Task: estimate the r2SCAN-L result for Ti₂CO [P4/mmm].
Answer: calculated band gap Eg 0.00 eV